A (100) surface slab of Ga$_2$Pt$_2$Ba (ca. 9 Å thick, outermost gallium exchanged for tin) was studied in r²SCAN, where its density of states within about 0.2 eV of the Fermi level equals 0.563 states/eV per atom.